First-principles data

When AlGa3N2AsP (Cm) is calculated with DFT (PBE), the enthalpy of formation is -0.33 eV/atom.
When Hf4S7Se (R3m) is calculated with DFT (PBE), the enthalpy of formation is -1.53 eV/atom.
When WTi2VSe8 (Cmm2) is calculated with DFT (PBEsol), the enthalpy of formation is -0.67 eV/atom.
We ran rSCAN on CoNi2Ge6 (Immm) (remark: doubtful: it includes the strain energy of another functional's geometry) and found that its enthalpy of formation is -0.10 eV/atom.
We ran LAK on BiSb3Te6 (R3m) (remark: doubtful: it includes the strain energy of another functional's geometry) and found that its enthalpy of formation is -0.02 eV/atom.
We ran DFT (PBEsol) on HfNbNi6 (P-6m2) and found that its enthalpy of formation is -0.43 eV/atom.
We ran r2SCAN+SOC on perovskite Ti3AlC (remark: doubtful: it includes the strain energy of another functional's geometry) and found that its enthalpy of formation is -0.68 eV/atom.
We ran DFT-LDA on CuAu-ordered AlGaN2 and found that its enthalpy of formation is -1.45 eV/atom.